| Formula | Symmetry | System | Method | Remark | Result | measured |
|---|---|---|---|---|---|---|
| L21 MnAu2Al | - | - | rSCAN | doubtful: it includes the strain energy of another functional's geometry | ΔHf -0.38 eV/atom | - |
| Na4CuCoF8 | I4/mcm, No. 140 | - | PBE+U | - | ΔHf -2.54 eV/atom | - |
| ordered Sn0.625Si0.375 | P-43m, No. 215 | - | PBE | doubtful | frequency of the lowest Γ-point optical mode (negative values denote imaginary frequencies) 51.24 cm-1 | - |
| MgPtAgGa | F-43m, No. 216 | - | optB88-vdW | - | ΔHf -0.29 eV/atom | - |
| zinc-blende ZnS | - | - | PBE | - | static dielectric constant κ 9.4 | static permittivity 8.3 (sphalerite, at 10^12 Hz) |
| Ga2S2Te | I4/mmm | on the lattice of In2S2Te | PBE | - | DOS within ~0.2 eV of EF 0.938 states/eV per atom | - |
| K2ReCl3Br3 | R3m, No. 160 | - | PBEsol | - | total magnetic moment per atom 0.33 Bohr magnetons per atom | - |
| CaCuO2 | P4/mmm, No. 123 | -1.5% biaxial strain in the (100) plane | PBE | - | mean atomic volume 11.9 Å3/atom | - |